Simulation summary

compound  symmetry  case  functional  result
Li₂O₆PdTe  R3, No. 146  point defect Sb(Te), substitution level 1/4  r2SCAN meta-GGA  total spin moment ms of the cell 1 μB; largest on-site spin moment 0.112 μB
Ge₂NbSi₂W (100) surface  C2/m, No. 12  16.3-Å-thick slab  SevenNet-l3i5 (machine-learned potential)  surface formation energy 0.96 J m-2
Ge₂NiRhSi₂  Cm, No. 8  -  MACE-MPA-0 (machine-learned potential)  cell volume per atom 15.6 Å^3/atom
Nb3WMo2  Cm  -  BEEF-vdW  electronic density of states near the Fermi level (within about 0.2 eV) 0.609 states/eV per atom